Calculated properties

* Li₂Sr₃ (P4₂/mnm), r2SCAN structure: PBEsol + Boltzmann transport with a constant mean free path (remark: the same calculation in r2SCAN missed its lab check; the structure isn't fully relaxed; the mean Hall coefficient's sign depends on the scattering that is assumed) apparent carrier density 1/(e·abs(⟨RH⟩)) at 295 K 1.74 ×10²² cm⁻³, Hall mobility per nm of mean free path at 295 K 1.00 cm2/V·s
* Ti2P (P-62m), r2SCAN structure: LAK + Boltzmann transport with a constant mean free path (remark: the same calculation in r2SCAN missed its lab check) apparent carrier density 1/(e·abs(⟨RH⟩)) at 295 K 2.21 ×10²² cm⁻³, Hall mobility per nm of mean free path at 295 K 1.31 cm2/V·s